Q: What does HSE06 give for MgO2 [P63/mmc, hexagonal]?
A: The electronic permittivity is 2.74, the lowest optical vibration at Γ is 106 cm⁻¹ and the highest vibration at Γ, with the longitudinal shift is 1042 cm⁻¹.

Task: estimate the r2SCAN result for Cs2Pb2Si4O11 [C2/m].
Answer: electronic permittivity 2.83, lowest optical vibration at Γ -30 cm⁻¹ and highest vibration at Γ, with the longitudinal shift 1158 cm⁻¹

Q: What does r2SCAN give for HfHgS3 [C2/m, monoclinic]?
A: The electronic permittivity is 7.98.

Q: What does r2SCAN give for LiTlO2 [R-3m]?
A: The electronic permittivity is 5.01, the lowest optical vibration is 21 cm⁻¹, the highest vibration at Γ, with the longitudinal shift is 508 cm⁻¹ and the frequency of Li in step with its own copies is 245 cm⁻¹.

Q: What does r2SCAN give for WV4O13 [Pm, monoclinic]?
A: The electronic permittivity is 5.22, the lowest optical vibration is 18 cm⁻¹, the highest vibration at Γ, with the longitudinal shift is 1088 cm⁻¹, the largest principal refractive index is 2.43 and the largest principal Born charge of V is 9.75 e.

Q: What does r2SCAN give for ordered Na0.5Li0.5F [R3m, rhombohedral]?
A: The electronic permittivity is 1.81.

Q: What does r2SCAN give for CaSrNF [R3m, rhombohedral]?
A: The electronic permittivity is 4.18.

Task: estimate the r2SCAN result for ZnLi4As2 [R3m, rhombohedral].
Answer: electronic permittivity 9.49

Q: What does r2SCAN give for OsSeS [Pmn21, orthorhombic]?
A: The electronic permittivity is 16.76, the lowest optical vibration is 116 cm⁻¹, the highest vibration at Γ, with the longitudinal shift is 433 cm⁻¹, the largest principal refractive index is 4.29 and the mean Born charge of Os is -5.10 e.

Q: What does r2SCAN give for Cs2SiF6 [Fm-3m, cubic]?
A: The electronic permittivity is 1.97, the lowest optical vibration is 66 cm⁻¹, the highest vibration at Γ, with the longitudinal shift is 773 cm⁻¹ and the width of negative permittivity between 770 and 1250 cm⁻¹ is 3 cm⁻¹.

Q: What does r2SCAN give for CdTlLiO3 [C2/m, monoclinic]?
A: The electronic permittivity is 5.43, the lowest optical vibration is 35 cm⁻¹, the highest vibration at Γ, with the longitudinal shift is 505 cm⁻¹ and the frequency of Li in step with its own copies is 231 cm⁻¹.

Task: estimate the r2SCAN result for half-Heusler ZrFeTe.
Answer: electronic permittivity 18.61, lowest optical vibration 200 cm⁻¹, highest vibration at Γ, with the longitudinal shift 318 cm⁻¹, mean Born charge of Fe -6.47 e and largest principal refractive index 4.31

Q: What does r2SCAN give for GaCsSe2-mC16 [C2/c, monoclinic]?
A: The electronic permittivity is 4.18.

Q: What does r2SCAN give for Ag3TlS2 [C2/m, monoclinic]?
A: The electronic permittivity is 9.54, the lowest optical vibration at Γ is 8 cm⁻¹ and the highest vibration at Γ, with the longitudinal shift is 276 cm⁻¹.

Q: What does r2SCAN give for ZrBa2O3F2 [I-4m2, tetragonal]?
A: The electronic permittivity is 3.61.

Q: What does r2SCAN give for cubic BAs?
A: The electronic permittivity is 9.32, the lowest optical vibration at Γ is 698 cm⁻¹, the highest vibration at Γ, with the longitudinal shift is 700 cm⁻¹ and the polar coupling factor 1/ε∞ − 1/ε0 is 0.0006.

Q: What does r2SCAN give for W4Rb2O13 [P1, triclinic]?
A: The electronic permittivity is 4.37, the lowest optical vibration at Γ is 36 cm⁻¹, the highest vibration at Γ, with the longitudinal shift is 994 cm⁻¹ and the mean frequency of the polar vibrations is 92 cm⁻¹.

Q: What does r2SCAN give for SmSiBO5 [P31, trigonal]?
A: The electronic permittivity is 3.23, the lowest optical vibration at Γ is 96 cm⁻¹, the highest vibration at Γ, with the longitudinal shift is 1164 cm⁻¹ and the mean frequency of the polar vibrations is 184 cm⁻¹.

Task: estimate the r2SCAN result for PdSiSe [P213, cubic].
Answer: electronic permittivity 24.29

Task: estimate the r2SCAN result for PbI2 [Pnma].
Answer: electronic permittivity 6.70
In experiments on PbI2 (2H, P-3m1), the electronic permittivity is 5.9 (along c).

Task: estimate the r2SCAN result for half-Heusler TiIrSb [F-43m].
Answer: electronic permittivity 16.21, lowest optical vibration at Γ 192 cm⁻¹, highest vibration at Γ, with the longitudinal shift 264 cm⁻¹ and mean frequency of the polar vibrations 206 cm⁻¹

Task: estimate the r2SCAN result for Be3ZnSe4 [P-43m, cubic].
Answer: electronic permittivity 5.77, lowest optical vibration at Γ 107 cm⁻¹, highest vibration at Γ, with the longitudinal shift 564 cm⁻¹ and polar coupling factor 1/ε∞ − 1/ε0 0.0498

Q: What does r2SCAN give for BaZrS3 [I4/mcm]?
A: The electronic permittivity is 8.39.

Task: estimate the LDA result for TlCa2SbTe4 [Cmmm].
Answer: electronic permittivity 23.27, lowest optical vibration at Γ 37 cm⁻¹, highest vibration at Γ, with the longitudinal shift 197 cm⁻¹, mean Born charge of Tl 3.31 e and largest principal refractive index 5.01